First-principles data

Q: What does PBEsol give for AlMg2CuS4 (#82)?
A: The mean electron mass is 0.23 electron masses.

Task: estimate the HSE06 result for MgTa2O6 (C2/m) (remark: doubtful).
Answer: mean electron mass 1.47 electron masses

Q: What does HSE06 give for Ca4P2ClI (R-3m)?
A: The mean electron mass is 0.46 electron masses.

Q: What does r²SCAN give for InZnMoF6 (#149) (remark: doubtful)?
A: The mean electron mass is 0.95 electron masses.

Task: estimate the HLE16 result for BaCsAs (#129) (remark: doubtful).
Answer: mean electron mass 1.22 electron masses

Q: What does LDA give for Pb5SSe2Te2 (#160) (remark: doubtful: the gap is so narrow that the bands may be inverted)?
A: The mean electron mass is 0.10 electron masses.

Task: estimate the r²SCAN result for Ga5P3As2 (#8) (remark: doubtful).
Answer: mean electron mass 0.26 electron masses

Q: What does rev-vdW-DF2 give for ZnAt2 (#122)?
A: The mean electron mass is 0.18 electron masses.

Q: What does TASK give for YLaRb2Te4 (#10) (remark: doubtful)?
A: The mean electron mass is 0.64 electron masses.

Q: What does r²SCAN+rVV10 give for Mo2W2Se5Te3 (#156)?
A: The mean electron mass is 0.78 electron masses.

Q: What does r²SCAN give for HgLi2GeS2Se2 (#5)?
A: The mean electron mass is 0.20 electron masses.

Q: What does TPSS give for AlGa3AsSb3 (#25) (remark: doubtful: the gap is so narrow that the bands may be inverted)?
A: The mean electron mass is 0.12 electron masses.